{"compound": "VFe4Co intermetallic", "space_group": "P3m1, trigonal", "method": "r²SCAN", "density [g/cm³]": 7.75, "energy above competing phases [meV/atom]": 25, "cohesive energy [eV/atom]": 4.80, "states at Fermi level [per eV per atom]": 0.42}
{"compound": "CaZn2Ge2", "space_group": "I4/mmm", "method": "r2SCAN+rVV10", "density [g/cm³]": 5.55, "energy above competing phases [meV/atom]": 15, "cohesive energy [eV/atom]": 3.12, "states at Fermi level [per eV per atom]": 0.22}
{"compound": "mercury zinc tin antimonide (HgZnSn2Sb4)", "space_group": "I-4, tetragonal", "method": "r2SCAN+rVV10", "density [g/cm³]": 6.30, "energy above competing phases [meV/atom]": 26, "cohesive energy [eV/atom]": 2.59, "states at Fermi level [per eV per atom]": 0.00}
{"compound": "LuFe2Al10 intermetallic", "space_group": "Cmcm, orthorhombic", "method": "r²SCAN", "density [g/cm³]": 4.72, "energy above competing phases [meV/atom]": -6, "cohesive energy [eV/atom]": 4.10, "states at Fermi level [per eV per atom]": 0.28}
{"compound": "holmium yttrium selenide (Ho6YSe8)", "space_group": "Fm-3m, cubic", "method": "r2SCAN+rVV10", "density [g/cm³]": 7.78, "energy above competing phases [meV/atom]": 2, "states at Fermi level [per eV per atom]": 0.32}
{"compound": "chalcopyrite ZnSnP2", "space_group": "I-42d", "method": "r²SCAN", "density [g/cm³]": 4.52, "energy above competing phases [meV/atom]": -26, "cohesive energy [eV/atom]": 3.15, "experiment": "density 4.53 g/cm³ (chalcopyrite, from lattice constants)"}
{"compound": "Zn2Si2SbAs3", "space_group": "C2, monoclinic", "method": "r²SCAN", "density [g/cm³]": 4.84, "energy above competing phases [meV/atom]": 32, "cohesive energy [eV/atom]": 3.12}
{"compound": "Zn4SeS3", "space_group": "Pmn21", "method": "r2SCAN+rVV10", "density [g/cm³]": 4.51, "energy above competing phases [meV/atom]": 7, "cohesive energy [eV/atom]": 3.26}
{"compound": "Sc3MgNi4", "space_group": "R-3m", "method": "r²SCAN", "density [g/cm³]": 5.40, "energy above competing phases [meV/atom]": 31, "cohesive energy [eV/atom]": 4.44, "states at Fermi level [per eV per atom]": 0.63}
{"compound": "A15 Mo3Sn", "space_group": "Pm-3n", "method": "r²SCAN", "density [g/cm³]": 10.22, "energy above competing phases [meV/atom]": 55, "cohesive energy [eV/atom]": 4.98, "states at Fermi level [per eV per atom]": 0.55}
{"compound": "BaMn2O4", "space_group": "P21/m", "method": "r2SCAN+U", "density [g/cm³]": 5.29, "energy above competing phases [meV/atom]": 11}
{"compound": "ordered Mg0.8Cd0.2Te", "space_group": "I-4, tetragonal", "method": "r2SCAN+rVV10", "density [g/cm³]": 4.19, "energy above competing phases [meV/atom]": 2, "cohesive energy [eV/atom]": 3.04}
{"compound": "lithium cadmium tin sulfide (Li2CdSnS4)", "space_group": "I-42m, tetragonal", "method": "r2SCAN+rVV10", "density [g/cm³]": 3.47, "energy above competing phases [meV/atom]": -8, "cohesive energy [eV/atom]": 3.53}
{"compound": "copper magnesium vanadium oxide (CuMg2V2O8)", "space_group": "P2_1/c, monoclinic", "method": "r2SCAN+U", "density [g/cm³]": 3.95, "energy above competing phases [meV/atom]": 3}
{"compound": "lanthanum indium oxide (La2InO2)", "space_group": "I4/mmm, tetragonal", "method": "r²SCAN", "density [g/cm³]": 5.93, "energy above competing phases [meV/atom]": 20, "cohesive energy [eV/atom]": 5.85}
{"compound": "LiBC", "space_group": "P63/mmc", "method": "r2SCAN+rVV10", "density [g/cm³]": 2.18, "energy above competing phases [meV/atom]": -88, "cohesive energy [eV/atom]": 5.66}
{"compound": "calcium metaborate(I)", "method": "r2SCAN+rVV10", "density [g/cm³]": 2.76, "energy above competing phases [meV/atom]": 26, "cohesive energy [eV/atom]": 6.69, "experiment": "density 2.7 g/cm³ (orthorhombic)"}
{"compound": "ZnBeGe2N4", "space_group": "I-4, tetragonal", "method": "r2SCAN+rVV10", "density [g/cm³]": 5.63, "energy above competing phases [meV/atom]": 37, "cohesive energy [eV/atom]": 4.68}
{"compound": "Ce2Co2Ge2C", "space_group": "C2/m, monoclinic", "method": "r²SCAN", "density [g/cm³]": 7.62, "energy above competing phases [meV/atom]": -15, "cohesive energy [eV/atom]": 5.24, "states at Fermi level [per eV per atom]": 0.74}
{"compound": "Cr2O(PO4)", "space_group": "C2/c, monoclinic", "method": "r2SCAN+U", "density [g/cm³]": 3.99, "energy above competing phases [meV/atom]": 40}
{"compound": "Ir5In2Sn5 intermetallic", "space_group": "I4mm, tetragonal", "method": "r²SCAN", "density [g/cm³]": 12.40, "energy above competing phases [meV/atom]": 29, "cohesive energy [eV/atom]": 4.99, "states at Fermi level [per eV per atom]": 0.54}
{"compound": "sodium gold oxide (NaAu3O4)", "space_group": "P2_1/c, monoclinic", "method": "r²SCAN", "density [g/cm³]": 9.83, "energy above competing phases [meV/atom]": 16, "cohesive energy [eV/atom]": 3.34}
{"compound": "potassium sodium aluminum phosphide (K2NaAlP2)", "space_group": "Ibam, orthorhombic", "method": "r²SCAN", "density [g/cm³]": 2.09, "energy above competing phases [meV/atom]": -62, "cohesive energy [eV/atom]": 2.90, "experiment": "K2NaAlP2 (phase not stated): density 2.1 g/cm³ (orthorhombic, X-ray density)"}
{"compound": "La2MgAl3 intermetallic", "space_group": "R-3m, rhombohedral", "method": "r²SCAN", "density [g/cm³]": 4.51, "energy above competing phases [meV/atom]": 0, "cohesive energy [eV/atom]": 3.84, "states at Fermi level [per eV per atom]": 0.52}
{"compound": "sodium diuranate", "space_group": "C2/m, monoclinic", "method": "r²SCAN", "density [g/cm³]": 6.56, "experiment": "Na2U2O7 (clarkeite, R-3m): density 6.39 g/cm³"}
{"compound": "Hf4BN3", "space_group": "Pm-3m, cubic", "method": "r²SCAN", "density [g/cm³]": 13.17, "energy above competing phases [meV/atom]": 0, "cohesive energy [eV/atom]": 7.47, "states at Fermi level [per eV per atom]": 0.26}
{"compound": "Mo7Tc intermetallic", "space_group": "Im-3m, cubic", "method": "r²SCAN", "density [g/cm³]": 10.31, "energy above competing phases [meV/atom]": 19, "cohesive energy [eV/atom]": 5.69, "states at Fermi level [per eV per atom]": 0.71}
{"compound": "Ti2ZnIn intermetallic", "space_group": "P4/mmm, tetragonal", "method": "GGA-PBEsol", "density [g/cm³]": 6.89, "energy above competing phases [meV/atom]": 10, "states at Fermi level [per eV per atom]": 1.11}
{"compound": "monoclinic UFeGe", "method": "r²SCAN", "density [g/cm³]": 11.28, "energy above competing phases [meV/atom]": -38, "cohesive energy [eV/atom]": 4.98, "states at Fermi level [per eV per atom]": 0.57}
{"compound": "Ba3Pd6In5", "space_group": "Immm", "method": "r²SCAN", "density [g/cm³]": 8.03, "energy above competing phases [meV/atom]": 49, "cohesive energy [eV/atom]": 3.70, "states at Fermi level [per eV per atom]": 0.48}
{"compound": "C2Cl4F2", "space_group": "Pnma, orthorhombic", "method": "r2SCAN+D4", "density [g/cm³]": 2.03, "energy above competing phases [meV/atom]": 40}
{"compound": "calcium platinum germanide (CaPtGe2)", "space_group": "Immm, orthorhombic", "method": "r²SCAN", "density [g/cm³]": 8.02, "energy above competing phases [meV/atom]": -22, "cohesive energy [eV/atom]": 4.67, "states at Fermi level [per eV per atom]": 0.29}